Calculated properties

HISS gives a neutral Ba-site vacancy (VBa) in rhombohedral BaTiH₄ [#166] (42-atom supercell) (remark: doubtful: the cells may differ in a second way, such as a distortion that only some of them made, so their differences needn't come from the stated change) a density of states within about 0.4 eV of the Fermi level of 0.004 states/eV per atom.
hybrid DFT (HSE06) predicts that neutral H at an interstitial site (Hᵢ) in tetragonal Be₁₂Pd [#139] (52-atom supercell) has a density of states within about 0.4 eV of the Fermi level of 0.120 states/eV per atom.
rev-vdW-DF2 gives cubic Mg₂Pt₆B [#225] a density of states within about 0.4 eV of the Fermi level of 0.489 states/eV per atom.
DFT (r2SCAN) gives a neutral Al-site vacancy (VAl) (4-fold site) in orthorhombic SrAl [#63] (32-atom supercell) a density of states within about 0.4 eV of the Fermi level of 0.661 states/eV per atom.